Calculated properties

- Na interstitial near the SiO2/Si3N4 interface, within amorphous Si3N4, 4.4 Å off interface 2, attached to 4 N in charge state q = +1, to 4 N in charge state q = -1: DFT-r2SCAN (remark: one site in one model; the same calculation in HSE06 missed its lab check) E(+1/-1) − E_V, with E_V of amorphous Si3N4 1.57 eV
- V_N near the a-Al2O3/a-Si3N4 interface, z = 1.8 Å into a-Si3N4 (z = 0 at interface 2), bonding neighbors: 3 Si: DFT-r2SCAN (remark: one site in one model; the glass itself may hold the carrier; the same calculation in HSE06 missed its lab check) E(+3/+1) − E_V, with E_V of amorphous Si3N4 0.29 eV
- silicon monovacancy near the interface of Si3N4 with the (111) face of silicon, 7.0 Å into the Si from interface 1, Si coordination 4: DFT-HSE06 (remark: one site in one model; one charge is only metastable; this method missed its lab check) E(+1/0) − E_V, with E_V of amorphous Si3N4 1.37 eV, (+1/0) charge transition level below the CBM of amorphous Si3N4 3.08 eV
- Ga vacancy near the interface of Si3N4 on polar Al0.25Ga0.75N, 3.2 Å into the Al0.25Ga0.75N from interface 1, the metal face, (0001), of Al0.25Ga0.75N against Si3N4, site bonded to 4 N: DFT-HSE06 (remark: one site in one model; this method missed its lab check) E(-1/-2) − E_V, with E_V of amorphous Si3N4 1.13 eV, (-1/-2) charge transition level below the CBM of amorphous Si3N4 3.31 eV, trap energy E_T − E_V for the -2/-3 transition, with respect to the Al0.25Ga0.75N valence band 2.37 eV, conduction band minimum of Al0.25Ga0.75N minus the (-2/-3) charge transition level 1.35 eV, E(-2/-3) − E_V, with E_V of amorphous Si3N4 1.59 eV, (-2/-3) charge transition level below the CBM of amorphous Si3N4 2.85 eV